Calculated properties

With PBE, we obtain for PbSiO$_4$ [Cmmm, No. 65] an atomic volume of 11 Å3/atom.